Simulation summary

Within r²SCAN, Sc₅O₇ (space group C2/m, no. 12) is found to have a magnetic moment per atom of 0.00 μB/atom.